Crystal; Space group; System; Method; Remark; Formation energy [eV atom⁻¹]
trigonal Cs₂La₂SnPbF₁₂; P3; -; PET-MAD-S 1.6 (machine-learned potential); -; -3.49
monoclinic KAlS₂; C2/c; -; r2SCAN meta-GGA; -; -1.50
tetragonal KTlTe₂; I4/mcm; -; rSCAN; doubtful: it includes the strain energy of another functional's geometry; -0.65
monoclinic Cr₂AsPS₈; Cm; -; r²SCAN+rVV10; -; -0.61
Cd2TaN3; C2/m; -; r2SCAN meta-GGA; -; -0.28
rhombohedral NiAu₄Sn₁₀; R3̄m; -; MACE-MPA-0 (machine-learned potential); -; -0.13
monoclinic VSn₃SSe₇; Cm; 2D sheet, 1-layer; DFT-LDA; doubtful: it includes the strain energy of another functional's geometry; -0.29
triclinic Ti₂Co₃NiSiGe₃; P1; -; HSE06 hybrid DFT; -; -0.24